First-principles data

rev-vdW-DF2 predicts that intralayer interstitial Ti in free-standing monolayer MoS₂ (2H phase) (remark: such values missed their lab check) has a (−1/−2) charge transition level above the VBM of 2.17 eV, a (−1/−2) charge transition level below the CBM of -0.45 eV and a vacuum-referenced (-1/-2) charge transition level of -3.99 eV.

r2SCAN gives a pair made of Ni at the Zn position and a Zn monovacancy in zinc monoxide (ZnO) (in the lowest form on its migration path) (remark: a rival form or path lies close; not checked against measurements) a ΔV_rel (q = -2, E_F = E_V) of -0.3 Å^3 and a relaxation volume ΔV_rel of the -2 charge state, Fermi energy at the conduction band edge of -3.6 Å^3.

rev-vdW-DF2 gives SiH₃OC(CH₃)(CHC(CH₃)(O))/Mo(321) (remark: a lower, chelated state may have been missed; some starts fell apart, so it may be short-lived) a ZPE change on adsorption of -0.1 eV, a net Bader charge of the adsorbate of -1.36 e, a ΔWF on adsorption, 1.11 nm² per adsorbate of -0.12 eV and a highest harmonic wavenumber of the adsorbate of 3061 cm^-1.

transition-state theory on r²SCAN+rVV10 (no better than guessing on published processes) predicts that the initial uptake of tricarbonyl(trimethylenemethane)ruthenium after the inhibitor butanal (100 Pa; a layer with a one-molecule gap in each cell wherever it stays) on bare Ru(0001) versus hydroxylated monoclinic ZrO₂(1̄11), with 4.5 bridging OH per nm² (precursor at 10 Pa) (remark: this method missed its lab check on sticking probabilities; first steps on ideal surfaces, not a film's selectivity; the limits are for a further step that takes 1 s or no time; this approach missed its lab check on selectivity; uptake on Ru(0001) is rough; uptake on ZrO2 is rough) has a lower limit of the common logarithm of the Ru(0001)-to-ZrO₂ uptake-rate ratio at 150 °C of 6.8, a lower limit of the common logarithm of the Ru(0001)-to-ZrO₂ uptake-rate ratio at 250 °C of 4.8, a lower limit of the common logarithm of the Ru(0001)-to-ZrO₂ uptake-rate ratio at 350 °C of 4.3, an upper limit of the common logarithm of the uptake rate on Ru(0001) divided by that on ZrO₂, 150 °C of 11.2, an upper limit of the common logarithm of the uptake rate on Ru(0001) divided by that on ZrO₂, 250 °C of 11.5 and an upper limit of the common logarithm of the uptake rate on Ru(0001) divided by that on ZrO₂, 350 °C of 9.9.

ωB97M-V//ωB97X-D3(BJ) gives gaseous LuI (name: lutetium monoiodide) (remark: not checked against measurements; includes a large, rough spin-orbit shift; more diffuse functions might bind the anion more; probably a little low, as the bonds to iodine come out too short) a VDE of the anion of 0.27 eV.

r²SCAN+rVV10 predicts that a short-circuited VN(111)/HfO₂(111)/VN(111) capacitor with a ferroelectric Pca2_1 film and N-terminated electrodes (6 cation planes thick, rock-salt VN strained to fit the film, abrupt single-domain model, polarization counted from cubic fluorite) (remark: not checked against measurements; the electrode is strained by up to 7.3%; an electrode reconstructed; sensitive to the k-mesh; sensitive to spin) has an E_z in the film (+z along the out-of-plane polarization) of 1.4 MV/cm.

HSE06 (relaxed in HSE06) predicts that F on O's site in amorphous In-Ga-Zn oxide (In:Ga:Zn = 3:1:2) (at an O site originally bonded to Zn at 1.96 Å, Zn at 2.05 Å, In at 2.11 Å, In at 2.31 Å) (remark: a learned potential made the glass; not checked against measurements; one site in one model) has a (+1/−1) charge transition level below the CBM of -0.90 eV.

PBEsol gives polar orthorhombic (Pca21) ZrO2 with Al on 12.5% of the cation sites, Si on 6.25% of the cation sites and compensating vacancies on 3.12% of the O sites (stress-free, one quasi-random Zr26Al4Si2O62 cell, single domain, axis 1 the long one and 3 along the polarization as counted from fluorite) (remark: not checked against measurements; the polar phase is strongly distorted) a piezoelectric coefficient e33 of -1.29 C m⁻², a piezoelectric coefficient e31 of -0.43 C m⁻², a piezoelectric coefficient e32 of -1.70 C m⁻², a piezoelectric coefficient e15 of -0.38 C m⁻² and a piezoelectric coefficient e24 of 0.55 C m⁻².

harmonic transition-state theory on RPBE//rev-vdW-DF2 gives the reaction AlH(CH3)2* → Al(CH3)2* + H* on Al-terminated θ-CuAl2(001) a log10(k_f/s⁻¹) at 200 °C of 7.1, a log10(k_f/s⁻¹) at 300 °C of 8.1, a log10(k_f/s⁻¹) at 400 °C of 8.8, a base-10 logarithm of the per-site reverse rate constant in s⁻¹ at 300 °C and unit coverages of 13.1 and a log10 of the reaction probability per incident gas molecule at 300 °C of -1.1.

LAK + Boltzmann transport with a constant relaxation time gives Ge1 Pt1 Sc1 (Pnma) (r2SCAN structure, axes b < a < c) (remark: the same calculation in r2SCAN missed its lab check on Hall coefficients for a constant mean free path; so anisotropic that a polycrystal's value can lie far from the mean) an ordinary low-field Hall coefficient R_H for B ∥ a at 295 K (negative for electrons) of 7.22 ×10⁻¹⁰ m³/C, a 295 K ordinary Hall coeff. (low field, B along b, − for electrons, + for holes) of 2.32 ×10⁻¹⁰ m³/C, a weak-field ordinary Hall constant at 295 K for a c-axis field (positive if hole-like) of 2.56 ×10⁻¹⁰ m³/C and an orientationally averaged weak-field ordinary Hall coefficient at 295 K of 4.03 ×10⁻¹⁰ m³/C.

r²SCAN on r²SCAN+rVV10 geometries gives a surface O atom (bonded to 3 Zr, and to Ru of the adsorbate; 1.0 Å below the adsorbate-free surface's top heavy atom) beside intact adsorbed RuO4 on hydroxylated (1̄11) face of monoclinic-phase ZrO₂ bearing 4.5 bridging OH groups per square nanometer (coverage 0.75 per nm²) (remark: a bond of the surface opens) an initial-state Bader charge of O (no core hole) of -1.16 e and a Bader charge of O with the core hole (hole charge included) of -0.80 e.

HSE06 predicts that interstitial hydrogen in an amorphous Ta₂O₅ stack between TiN(001) electrodes (1.1 Å from the electrode's outer plane at interface 1, 8.6×10¹³ per cm²) (remark: one site in one model; the oxide holds a little charge at the Fermi level; only its sign was checked against measurements) has a change in electron barrier height, ΔΦ_B,n (positive = higher EWF) of -0.04 eV.

PBEsol predicts that B32 sodium thallide (r2SCAN structure) (remark: the lattice has imaginary phonons at 295 K in one or more functionals) has an average carrier speed at the Fermi level of 7.26 ×10⁵ m/s.

rev-vdW-DF2//r²SCAN+rVV10 predicts that SiH3(NMe2) adsorbed on β-Si3N4(0001) with 6.0 F and 6.0 NH per nm² (coverage 0.67 per nm², intact) (remark: not checked against measurements) has an energy of adsorption, negative when adsorption is favorable of -0.44 eV.

r2SCAN predicts that polar orthorhombic (Pca21) Hf₀.₅Zr₀.₅O₂ with Mn on 9.38% of the cation sites and compensating vacancies on 4.69% of the O sites (stress-free, one quasi-random Zr15Hf14Mn3O61 cell, single domain, axis 1 the long one and 3 along the polarization as counted from fluorite) (remark: not checked against measurements) has a piezoelectric charge constant d33 of -1.7 pm/V, a piezoelectric charge constant d31 of 0.4 pm/V, a piezoelectric charge constant d32 of -2.8 pm/V, a piezoelectric charge constant d15 of 1.2 pm/V, a piezoelectric charge constant d24 of 12.2 pm/V and a film piezoelectric modulus d33,f under substrate clamping, along c of -2.54 pm/V.

PBEsol predicts that a freestanding 0.2-nm-thick (111)-oriented thin film of cobalt metal (Co) (Fm3̄m) (1 atomic layer) has a largest atomic moment, m_max of 1.91 μB and a sum of local magnetic moments per 1-atom cell of 1.91 μB.